compound & space group & system & method & remark & result \\
\hline
the transition state of the gas-phase silylation Ni(CH2CHCH2)Cp + SiH2Cl2 → Ni(SiHCl2)Cp + CH3CHCH2 & - & singlet path & ωB97X-D3(BJ) & - & Ni-C distance (breaking bond) 1.98 Å; Ni–C Mayer BO (bond being broken) 0.82; H-Si distance (breaking bond) 2.24 Å; H–Si Mayer BO (bond being broken) 0.12; Ni···Si separation in the nascent bond 2.17 Å; Ni–Si Mayer bond order (forming bond) 0.80 \\
isolated Ge⁰–Nb⁰ atom pair & - & lowest-energy spin-unrestricted solution found & scalar-relativistic r²SCAN & - & ⟨S^2⟩ at 0.7 Å separation 0.75; ⟨S^2⟩ at 0.8 Å separation 0.75; ⟨S^2⟩ at 0.9 Å separation 0.75; ⟨S^2⟩ at 1 Å separation 0.75; ⟨S^2⟩ at 1.1 Å separation 0.75; ⟨S^2⟩ at 1.2 Å separation 3.76 \\
gas-phase dissociation AlCl(OtBu) → Al(OtBu) + Cl & - & - & r²SCAN-D4//ωB97X-D3(BJ) & not checked against measurements & bond dissociation energy at 0 K 3.29 eV \\
CHCCHO adsorbed on the Cu (111) facet & - & - & detailed balance with unit sticking on rev-vdW-DF2 & this method missed its lab check on binding energies & log10 of the desorption rate constant in s⁻¹ at 200 °C -0.1; log10 of the desorption rate constant in s⁻¹ at 300 °C 3.1; log10 of the desorption rate constant in s⁻¹ at 400 °C 5.3 \\
gas-phase reaction TaCl5 + SiH4 → TaHCl4 + SiH3Cl & - & - & CCSD(T)//PBE0-D3(BJ) & not checked against measurements & reaction enthalpy at 298 K 36.4 kJ/mol \\
bare Ru(0001) surface & - & tetrakis(dimethylamido)zirconium adsorbed, 1.01 nm² periodic slab model & transition-state theory on r²SCAN+rVV10 & crowded by its periodic images & Arrhenius activation energy for molecular desorption (250 °C) 4.10 eV; log10 of the prefactor of molecular desorption in s⁻¹ at 250 °C 23.8; log10 of the molecular desorption rate constant in s⁻¹ at 150 °C -25.0; log10 of the molecular desorption rate constant in s⁻¹ at 250 °C -15.6; log10 of the molecular desorption rate constant in s⁻¹ at 350 °C -9.3; log10 of the molecular desorption rate constant in s⁻¹ at 450 °C -4.8 \\
gaseous Te(NMe2)⁺ & - & singlet, cation of: (dimethylamido)tellurium & ωB97X-D3(BJ) & - & ZPE 2.256 eV \\
gas-phase reaction AlH2(NiPr2) → AlH3 + iPrN=CMe2 & - & - & transition-state theory on CCSD(T)//PBE0-D3(BJ) & not checked against measurements; the saddle lies below the separated products & base-10 logarithm of the high-pressure limiting rate constant (in s⁻¹) at 200 °C -1.7; base-10 logarithm of the high-pressure limiting rate constant (in s⁻¹) at 300 °C 0.9; base-10 logarithm of the high-pressure limiting rate constant (in s⁻¹) at 400 °C 2.8 \\
amorphous Ga-Zn oxide (Ga:Zn = 5:1) & - & O atom (neighbours Ga at 1.84 Å (which has 5 O), Ga at 1.85 Å (3 O), Zn at 2.04 Å (5 O); 3.39 Å from the defect) at an O vacancy holding two H (charge +1; as H2; the missing O was bonded to 3 Ga; nearest metals Ga at 1.7 Å, Ga at 2.6 Å, Ga at 2.8 Å, Ga at 2.9 Å and Ga at 3.4 Å) & HSE06 on r²SCAN geometries & a learned potential made the glass; this form is never the stable one in HSE06 & atomic s spin population ρ$_{s}$ in the PAW sphere 0.008 electrons; p component of the local spin magnetization in the PAW sphere 0.061 electrons \\
polar o-phase (Pca21) HfO$_{2}$ (011) film with 8 layers of metal ions and vacuum on both sides & - & bulk P ∥ c, 1×2 cell, 3 × [F⁻(ads) on the +P face, substitutional F_O on the −P face] per 74 Å² cell & one-shot HSE06 on r²SCAN+rVV10 orbitals and geometries & not checked against measurements; it may have no barrier to the lower form; only metastable; the k-mesh can miss a band edge & ionization potential (IP) on the positive-polarization side 8.12 eV; IE of the P⁻ face 7.50 eV; depth of the conduction band minimum below the vacuum level of the positive polar face 2.80 eV; electron affinity χ of the negatively poled surface 2.19 eV; calculated electronic band gap (counting any surface states) 5.32 eV \\
dissociation of cyclo[CH$_{2}$CH$_{2}$CH$_{2}$CHCH]* into cyclo[CH$_{2}$CH$_{2}$CHCHCH]* and H* on the Si-terminated PtSi(011) surface (axes b < a < c) & - & - & r²SCAN+rVV10//rev-vdW-DF2 & the same calculation in rev-vdW-DF2 missed its lab check; no saddle, as the path falls straight to the products & E$_{max}$(proposed path) − E(adsorbed reactant) 1.21 eV; maximum energy along the proposed reaction path, relative to the gas-phase reactant -0.96 eV \\
16-formula-unit anatase TiO$_{2}$ cell containing 4 F_O and 1 titanium vacancy (V_Ti) & - & most favorable arrangement found, C2 symmetry, no external stress, a ≤ b in the ideal anatase frame & DFT-PBEsol & not checked against measurements; includes local shifts around the defects & polar displacement parallel to a averaged over titanium sites 0.005 Å; polar displacement parallel to b averaged over titanium sites 0.005 Å; average polar displacement of Ti along c 0.000 Å; polarization estimated from nominal ionic charges 1.6 μC/cm2 \\
monoclinic As$_{2}$Se$_{3}$ & C2/m & phosphorus-for-arsenic substitution (PAs), 4i site, CN = 3 (Se), mean d = 2.47 Å & r²SCAN+rVV10 with HSE06 band edges & a charge may not be stable; this method missed its lab check & (2-/0) CTL above the VBM 0.90 eV; (2-/0) CTL below the CBM 0.16 eV \\
amorphous In-Zn oxide (In:Zn = 1:1) & - & In atom (bonded to 4 O; to 5 O without the defect; 2.38 Å from the defect) at an O vacancy (charge 0; the missing O was bonded to 3 In and 1 Zn; nearest metals In at 2.0 Å, In at 2.4 Å, Zn at 2.6 Å, In at 2.8 Å and Zn at 3.4 Å) & DFT (r2SCAN) & not checked against measurements; a learned potential made the glass; with the core hole its sign may differ & initial-state chemical shift of the In 1s binding energy from its mean in the defect-free film 0.42 eV; In 1s binding energy shift in the initial-state approximation, relative to the same atom without the defect -0.15 eV \\
the gas-phase dissociative ionization e⁻ + IrCl(CO)3 → Ir(CO)3⁺ + Cl + 2 e⁻ & - & - & CCSD(T)//ωB97X-D3(BJ) & not checked against measurements & 0 K thermochemical threshold energy 11.61 eV \\
Ge in place of one Co atom in the top plane of the ferromagnetic Co(0001) surface & - & - & BEEF-vdW on rescaled rev-vdW-DF2 geometries & the same calculation in rev-vdW-DF2 missed its lab check on pure metals & reaction energy for substituting Ge for Co, consuming solid Ge and forming ferromagnetic solid Co -1.16 eV; impurity segregation energy, E(this site) − E(same site type 4.0 Å deep) -1.01 eV \\
polar orthorhombic (Pca21) Hf0.5Zr0.5O2 & - & (001) film at +1% biaxial strain, one quasi-random Hf16Zr16O64 cell, single domain, axis 1 the long one and 3 along the polarization as counted from fluorite & DFT (LDA) & not checked against measurements & piezoelectric tensor element e33 -1.89 C/m2; piezoelectric tensor element e31 -1.65 C/m2; piezoelectric tensor element e32 -1.59 C/m2; piezoelectric tensor element e15 -0.29 C/m2; piezoelectric tensor element e24 0.67 C/m2 \\
polar o-phase (Pca21) Hf$_{0.5}$Zr$_{0.5}$O$_{2}$ (101) film with 8 layers of metal ions and vacuum on both sides & - & polar axis: c, ordering: alternate Hf/Zr planes, positive face: F⁻ added, negative face: O → F, count on each face: 1 per 37 Å² cell & HSE06 on r²SCAN+rVV10 geometries & this method missed its lab check; the k-mesh can miss a band edge & bulk-referenced ionization potential of the positively polarized surface 7.76 eV; bulk-referenced ionization potential of the negatively polarized surface 8.24 eV \\
the gas-phase dissociation IrF3⁻ → IrF2⁻ + F & - & - & ωB97M-V//ωB97X-D3(BJ) & not checked against measurements; a ground state's spin is unsure & dissociation energy at 0 K 3.43 eV \\
formation of GeH$_{4}$ and GeF$_{2}$(OH)(GeH$_{3}$) from H$_{2}$O and GeF$_{2}$(GeH$_{3}$)$_{2}$ in aqueous solution & - & in pure water, 1 M undissociated molecules, continuum solvation only & ωB97M-V/C-PCM//B3LYP-D4 & checked against only a few measurements & reaction Gibbs energy Δ$_{r}$G at 25 °C -26.5 kJ/mol \\
w-AlN & - & ruthenium in an interstitial position (Ru$_\text{i}$) & DFT (r2SCAN) & the spin is unsure; a lower state may be missing & m$_{loc}$(Ru), q = +3, PAW-sphere projection 0.63 μB; m$_{loc}$(Ru), q = +1, PAW-sphere projection 0.74 μB; m$_{loc}$(Ru), q = 0, PAW-sphere projection 1.51 μB; m$_{loc}$(Ru), q = -1, PAW-sphere projection 0.72 μB \\
am-SiO$_{2}$ with a surface OH concentration of 4.1 per nm² & - & C atom (in C12H33HfN4; bonded to 3 H and C; C-C 1.52 Å) of reacted Hf(NEtMe)4 (turned into C12H33HfN4 (with H from the slab, on O)), surface concentration Γ = 0.69 nm⁻² & r²SCAN ΔSCF on r²SCAN+rVV10 geometries & not checked against measurements; one small patch, and a learned potential made the glass; the surface is metastable, as it has a lower form; other products may be lower & C 1s core-level shift vs. C bound to 3 H and another C in gas-phase TEMAH 0.06 eV; initial-state part of the C 1s shift (relative to C bonded to 3 H and C in gaseous Hf(NEtMe)4) 0.58 eV; final-state (screening) part of the C 1s shift (relative to C bonded to 3 H and C in gaseous Hf(NEtMe)4) -0.52 eV \\
zinc-blende AlP & F-43m & Ge on Al's site, charge +1, no free-carrier scattering, 1e20 defects/cm³ & r²SCAN + T-matrix and Boltzmann transport & this method missed its lab check on dopants that give free carriers; the defect's scattering is probably a little low & lattice thermal conductivity κ$_{L}$ at 200 K 93.7 W/m·K; lattice thermal conductivity κ$_{L}$ at 400 K 49.6 W/m·K; lattice thermal conductivity κ$_{L}$ at 600 K 33.8 W/m·K \\
amorphous In-Ga-Zn-O (In:Ga:Zn = 3:1:1) & - & In atom (bonded to 6 O; 3.92 Å from the defect) at an O vacancy holding one H (charge +1; as H on metal; the missing O was bonded to 2 In and 1 Ga; nearest metals Ga at 1.6 Å, In at 2.2 Å, In at 2.6 Å, In at 3.2 Å and In at 3.6 Å) & DFT (r2SCAN) & not checked against measurements; a learned potential made the glass; without the cell's charged background, about 0.2 eV higher per unit of positive charge; with the core hole its sign may differ & initial-state chemical shift of the In 1s binding energy from its mean in the defect-free film 0.63 eV; In 1s binding energy shift in the initial-state approximation, relative to the same atom without the defect 0.04 eV \\
precursor complex in the gas-phase ligand metathesis of MoCl$_{4}$ with Zn(C$_{2}$H$_{5}$)$_{2}$ giving Mo(C$_{2}$H$_{5}$)Cl$_{3}$ and Zn(C$_{2}$H$_{5}$)Cl & - & on the triplet surface & ωB97M-V//ωB97X-D3(BJ) & not checked against measurements & enthalpy at 298 K with respect to the infinitely separated reactants -34.9 kJ/mol \\
the aqueous cleavage of the Ti-N bond of Ti(OH)3-NH2 (a cluster model of the oxidised surface of a nitride of Ti) by F⁻ & - & 3 further explicit waters, etchant at 1 mol/L, a path on which the metal first binds the new group & ωB97M-V/C-PCM//B3LYP-D4 & this method missed its lab check; includes the metal's uptake of water; the metal may hold too few waters & reactant-complex free energy at 25 °C, referenced to the free reactants -2.3 kJ/mol; free energy of the Ti–F bond-forming transition state TS1 relative to the isolated reactants at 25 °C 7.4 kJ/mol; ΔG(INT) relative to isolated reactants (bond unbroken, new metal-bound group other than H₂O, T = 25 °C) -30.9 kJ/mol; G(TS2) − G(separated reactants) for the Ti–N bond-breaking step at 25 °C -17.6 kJ/mol; Gibbs free energy of the product complex relative to the separated reactants at 25 °C -24.2 kJ/mol \\
the gas-phase reaction Al(N(CH3)2)2Cp → AlH(N(CH3)2)Cp + CH3NCH2 & - & - & r²SCAN-D4//PBE0-D3(BJ) & not checked against measurements & reaction enthalpy at 298 K 149.6 kJ/mol \\
wurtzite AlN with Y on 16.7% of the cation sites & - & (0001) film at -3% biaxial strain, one quasi-random Al40Y8N48 cell & DFT (LDA) & the same calculation in HSE06 missed its lab check & calculated electronic band gap (counting any defect levels) 3.48 eV \\
the gas-phase dissociative ionization e⁻ + Y(SiH3)Cl2 → Y(SiH3)Cl + Cl⁺ + 2 e⁻ & - & - & PBE0-D3(BJ)//ωB97X-D3(BJ) & not checked against measurements & 0 K thermochemical threshold energy 18.26 eV \\
amorphous InGaZnO4 of low density (5.24 g/cm³) & - & O atom (bonded to 2 In and 2 Zn; 3.98 Å from the defect) at an O vacancy holding one H (charge -1; as H on metal; the missing O was bonded to 1 In, 2 Ga and 1 Zn; nearest metals Zn at 1.6 Å, In at 2.0 Å, Ga at 2.3 Å, In at 3.2 Å and Ga at 3.4 Å) & DFT (r2SCAN) & such values missed their lab check; a learned potential made the glass; it may ionize in a larger cell; metals trap two of the electrons, and in HSE06 such forms are almost never as stable as charge +1 & C_Q (e²qQ/h) of ¹⁷O 3.16 MHz; electric field gradient asymmetry parameter 0.81 \\
hydroxyl-covered (0001) face of alpha-Al$_{2}$O$_{3}$ with 15.3 bridged OH groups/nm² & - & band of the bend of OH bonded to two Al (the 3rd highest in wavenumber of 3 such; 2 modes per cell) at the reacting site before the step O-H* + MoF6 → O-MoF5* + HF, slab model with a cell area of 1.4 nm² & r²SCAN+rVV10 & not checked against measurements; less sure, as it couples to atoms that were held & per-cell infrared absorption intensity for light polarized normal to the surface 4.6 km/mol \\
fluorinated wurtzite ZnO(10-10), with 11.9 F per nm² & - & surface F atom (bonded to 3 Zn; 1.9 Å below the surface's top heavy atom; one of 4 alike) & r²SCAN on r²SCAN+rVV10 geometries & the surface is metastable, as it has a lower form & ground-state Bader charge of F -0.78 e; Bader charge of F with the core hole (hole charge included) -0.05 e \\